DFT results

trigonal HfSn$_{3}$Se$_{8}$ [P$\bar{3}$m1] by rVV10 -> max. Γ phonon freq. (computed cell) 216.5 cm⁻¹, alloy formation enthalpy from the P$\bar{3}$m1 parent compounds SnSe$_{2}$ and HfSe$_{2}$ 40.98 meV/atom
monoclinic VAu$_{5}$ [P2/m], biaxially strained by +1.5% in the (001) plane, cell otherwise fixed by SevenNet-l3i5 (machine-learned potential) -> max. Γ phonon freq. (computed cell) 155.9 cm⁻¹, E$_{strained}$ − E$_{unstrained}$ 6.204 meV/atom, average in-plane stress (tensile positive) 3.603 GPa
potassium rubidium copper arsenide KRb2Cu3As2 [R-3m] by HSE06 -> max. Γ phonon freq. (computed cell) 279.1 cm⁻¹
tetragonal MnZnTe$_{2}$ [P$\bar{4}$m2] by LDA+U -> max. Γ phonon freq. (computed cell) 224.8 cm⁻¹, largest local magnetic moment (spin contribution) 4.455 μ_B
tetragonal tristrontium silicate (Sr$_{3}$SiO$_{5}$) [I4/mcm] by r²SCAN -> max. Γ phonon freq. (computed cell) 943.4 cm⁻¹
tetragonal CaMgGe [P4/nmm] by r²SCAN -> max. Γ phonon freq. (computed cell) 308.5 cm⁻¹
cubic cobalt phosphoselenide (CoPSe) [P2$_{1}$3] by r²SCAN -> max. Γ phonon freq. (computed cell) 405.6 cm⁻¹
CaCoOS [Cmc21], +1.5% shear strain between [010] and [100] by SevenNet-l3i5 (machine-learned potential) -> max. Γ phonon freq. (computed cell) 412.5 cm⁻¹, E$_{strained}$ − E$_{unstrained}$ 0.307 meV/atom, shearing stress (τ) 0.388 GPa
monoclinic ordered Mg$_{0.25}$Zn$_{0.75}$S$_{0.75}$Se$_{0.25}$ [Cm] by r²SCAN -> max. Γ phonon freq. (computed cell) 355.8 cm⁻¹
cubic RhAsSe [P2$_{1}$3] by GGA-PBEsol -> max. Γ phonon freq. (computed cell) 276.6 cm⁻¹
Al4Se3SH4 [P1] by HSE06+D3(BJ) -> max. Γ phonon freq. (computed cell) 4313 cm⁻¹
monoclinic Hf$_{2}$SnPbO$_{8}$ [C2] by r²SCAN -> max. Γ phonon freq. (computed cell) 705.2 cm⁻¹, alloy formation enthalpy from the C2/c parent compounds HfSnO$_{4}$ and HfPbO$_{4}$ 7.831 meV/atom
tetragonal K$_{3}$OI [P4/mmm] by r²SCAN -> max. Γ phonon freq. (computed cell) 278.1 cm⁻¹
orthorhombic KGaSe$_{3}$ [Cmc2$_{1}$] by r²SCAN -> max. Γ phonon freq. (computed cell) 224.8 cm⁻¹
triclinic RbScZnBr$_{3}$Cl$_{3}$ [P1] by r²SCAN -> max. Γ phonon freq. (computed cell) 309.3 cm⁻¹, alloy formation enthalpy from the P312 parent compounds RbScZnBr$_{6}$ and RbScZnCl$_{6}$ -0.541 meV/atom
In2GaBP4 [Pmm2] by GGA-PBEsol -> max. Γ phonon freq. (computed cell) 619.9 cm⁻¹
ZnAt2 [C2/c] by rVV10 (remark: doubtful: it relaxed to a cell whose proportions differ from the given one's by over 8%) -> max. Γ phonon freq. (computed cell) 172.8 cm⁻¹
monoclinic cadmium cyanamide (CdCN$_{2}$) [P2$_{1}$/c], constrained to the HgCN$_{2}$ lattice by rVV10 -> max. Γ phonon freq. (computed cell) 1921 cm⁻¹
BaSrMnWO6 [F-43m] by r²SCAN -> max. Γ phonon freq. (computed cell) 826.5 cm⁻¹, largest local magnetic moment (spin contribution) 4.320 μ_B
antiperovskite ZnCo$_{3}$N by MACE-MPA-0 (machine-learned potential) -> max. Γ phonon freq. (computed cell) 500.5 cm⁻¹
orthorhombic Pd$_{2}$CuSn [Fmmm] by SevenNet-0 (machine-learned potential) -> max. Γ phonon freq. (computed cell) 176.8 cm⁻¹
triclinic Cd$_{4}$ZnHgSe$_{6}$ [P1] by HSE06 -> max. Γ phonon freq. (computed cell) 195.1 cm⁻¹, alloy formation enthalpy from the Cc parent compounds Cd$_{2}$HgSe$_{3}$ and Cd$_{2}$ZnSe$_{3}$ 2.866 meV/atom
Ge2C3 [C2/m] by GGA-PBEsol -> max. Γ phonon freq. (computed cell) 913.1 cm⁻¹
Zr2TiGeO8 [Pmmm] by r²SCAN -> max. Γ phonon freq. (computed cell) 864.9 cm⁻¹